DFT results

the reaction N2H4* → NH2NH* + H* on Mo(321) precovered with 2.7 CH2CHCH2 per nm², 1.11 nm² cell by harmonic transition-state theory on optB88-vdW//rev-vdW-DF2 (remark: the same calculation in rev-vdW-DF2 missed its lab check on clean surfaces' barriers) => lg(k$_{rev}$/s⁻¹) at 300 °C, site-normalised, unit coverages 1.2
O vacancy with Mg in place of Hf beside it near the interface of amorphous HfO2 on amorphous In2O3, d$_{int}$ = 0.6 Å (in a-In$_2$O$_3$, from interface #1) by DFT-r2SCAN (remark: one site in one model; one charge is only metastable; the glass itself may hold the carrier; the same calculation in HSE06 missed its lab check) => ε(-1/-2) − E$_{VBM}$, a-In$_2$O$_3$ 1.47 eV